Simulation summary

At the DFT-LDA level, InSn (Pm-3m) (remark: doubtful) shows a mean density of states in a window of roughly ±0.4 eV centred on EF of 0.562 states/eV per atom.

According to GGA-PBEsol, the Ca_Y defect in YGaN2 (P-4m2) (substitution level 1/8) has an energy of substitution of 2.49 eV.

At the GGA-PBE level, the Co2NiSi6(100) surface (I4/mmm) (t_film = 7.6 Å) shows a work function Φ of 4.98 eV.

According to PET-OMat-S (machine-learned potential), a neutral N vacancy (site 2 of 2) in ScGa2Al3N6 (C2/m) (36-atom cell, from the pure elements) has an E_form of 3.23 eV.

According to AM05, the YRu2P2(100) surface (I4/mmm) (t_film = 10.0 Å) has a work function Φ of 3.90 eV.

At the GGA-PBE level, Ta2Mo (Fmmm) shows an enthalpy of formation of -0.07 eV atom⁻¹.

According to GGA-PBE, the AuIn(110) surface (P4/mmm) (t_film = 10.7 Å) has an average nearest-neighbor distance ⟨dNN⟩ of 2.977 angstrom, an extent of the slab's atomic coordinates along the surface normal of 8.045 angstrom and a minimum distance between any two atoms of 2.977 angstrom.

According to GGA-PBEsol, C15b ZrCu5 has a mean density of states in a window of roughly ±0.4 eV centred on EF of 0.464 states/eV per atom.

According to GGA-PBEsol, the V_Mo (q = 0) defect in beta-MoB (28-atom simulation cell) has an average outward relaxation of the first-neighbor shell around the defect of -0.057 angstrom and a max. displacement of host atoms of 0.081 angstrom.

At the r²SCAN level, the V_Te (q = 0) defect in MoSeTe (P-6m2) (24-atom supercell, referenced to the pure elements) (remark: doubtful: it includes the strain energy of another functional's geometry) shows an E_form of 2.13 eV.

At the GGA-PBE level, Ni4InSb (P-6m2) shows a mean density of states in a window of roughly ±0.4 eV centred on EF of 0.654 states/eV per atom.

At the PBE+D3 level, the Li_i (q = 0) defect in low quartz (SiO2) (Si-rich case, periodic cell with 27 atoms) (remark: doubtful: it includes the strain energy of another functional's geometry) shows an E_form of 1.01 eV.

At the DFT-LDA level, the PdNiSi2(001) surface (P21/m) (t_film = 17.8 Å) shows a mean density of states in a window of roughly ±0.2 eV centred on EF of 0.390 states/eV per atom.

According to GGA-PBEsol, the MgGeO2(001) surface (Pnma) (t_film = 10.1 Å) has an ionisation energy of 5.46 eV.

At the GGA-PBEsol level, the PtNiGe2(100) surface (Pmn21) (t_film = 5.4 Å) shows a surface energy per unit area of 1.52 J/m2.

At the GGA-PBEsol level, the PdSe(11-20) surface (P63/mmc) (t_film = 5.7 Å) shows a work function Φ of 4.95 eV.